Computed values

Calculations on the gas-phase reaction InH3(C2H4) → InH3 + C2H4 with r2SCAN-D4//PBE0-D3(BJ) (remark: this method missed its lab check) yield a bond dissociation enthalpy at 298 K of 37.6 kJ/mol.
With CCSD(T)//PBE0-D3(BJ), we obtain for the gas-phase reaction Zr(MeCp)F3 → Zr(MeCp)F2 + F (remark: not checked against measurements) a bond dissociation enthalpy at 298 K of 624.7 kJ/mol.
Calculations on the gas-phase reaction W(vinyl)Cl5 → WCl5 + vinyl with CCSD(T)//PBE0-D3(BJ) (remark: not checked against measurements; spin-orbit coupling is treated only roughly) yield a bond dissociation enthalpy at 298 K of 133.1 kJ/mol.
With ωB97M-V//PBE0-D3(BJ), we obtain for the gas-phase reaction TaI3 → TaI2 + I (remark: a ground state's spin is unsure) a bond dissociation enthalpy at 298 K of 308.4 kJ/mol, a Gibbs energy of reaction at 298 K and 1 bar of 276 kJ/mol, a Gibbs energy of reaction at 500 K and 1 bar of 253 kJ/mol and a Gibbs energy of reaction at 700 K and 1 bar of 230 kJ/mol.
Calculations on the gas-phase reaction GeH2Br2 → GeHBr2 + H with ωB97M-V//PBE0-D3(BJ) yield a bond dissociation enthalpy at 298 K of 326.7 kJ/mol, a Gibbs energy of reaction at 298 K and 1 bar of 290 kJ/mol, a Gibbs energy of reaction at 500 K and 1 bar of 264 kJ/mol and a Gibbs energy of reaction at 700 K and 1 bar of 237 kJ/mol.
With ωB97M(2)//PBE0-D3(BJ), we obtain for the gas-phase reaction InMe2(dmae) → InMe2 + dmae (dmae: 2-dimethylaminoethoxo) (remark: not checked against measurements) a bond dissociation enthalpy at 298 K of 406.8 kJ/mol.
With CCSD(T)//PBE0-D3(BJ), we obtain for the gas-phase reaction InMe2(SMe) → InMe2 + SMe (remark: not checked against measurements) a bond dissociation enthalpy at 298 K of 305.4 kJ/mol.
Calculations on the gas-phase reaction Si(NH2)(OMe)3 → Si(OMe)3 + NH2 with ωB97M-V//PBE0-D3(BJ) (remark: not checked against measurements) yield a bond dissociation enthalpy at 298 K of 490.8 kJ/mol, a Gibbs energy of reaction at 298 K and 1 bar of 442 kJ/mol, a Gibbs energy of reaction at 500 K and 1 bar of 410 kJ/mol and a Gibbs energy of reaction at 700 K and 1 bar of 378 kJ/mol.
Calculations on the gas-phase reaction GaCl2(O2CH) → GaCl2 + O2CH with ωB97M-V//PBE0-D3(BJ) (remark: not checked against measurements) yield a bond dissociation enthalpy at 298 K of 443.0 kJ/mol, a Gibbs energy of reaction at 298 K and 1 bar of 387 kJ/mol, a Gibbs energy of reaction at 500 K and 1 bar of 348 kJ/mol and a Gibbs energy of reaction at 700 K and 1 bar of 310 kJ/mol.
Calculations on the gas-phase reaction GeF4(AsH3) → GeF4 + AsH3 with ωB97M-V//PBE0-D3(BJ) (remark: not checked against measurements; a ligand is only loosely held) yield a bond dissociation enthalpy at 298 K of 6.9 kJ/mol, a Gibbs energy of reaction at 298 K and 1 bar of -24 kJ/mol, a Gibbs energy of reaction at 500 K and 1 bar of -48 kJ/mol and a Gibbs energy of reaction at 700 K and 1 bar of -73 kJ/mol.
Calculations on the gas-phase reaction In(dmamp)3 → In(dmamp)2 + dmamp (dmamp: 1-dimethylamino-2-methyl-2-propoxo) with r2SCAN-D4//PBE0-D3(BJ) (remark: not checked against measurements) yield a bond dissociation enthalpy at 298 K of 306.8 kJ/mol.
Calculations on the gas-phase reaction Hf(OMe)4(NH3) → Hf(OMe)4 + NH3 with ωB97M-V//PBE0-D3(BJ) (remark: not checked against measurements) yield a bond dissociation enthalpy at 298 K of 60.0 kJ/mol, a Gibbs energy of reaction at 298 K and 1 bar of 22 kJ/mol, a Gibbs energy of reaction at 500 K and 1 bar of -2 kJ/mol and a Gibbs energy of reaction at 700 K and 1 bar of -26 kJ/mol.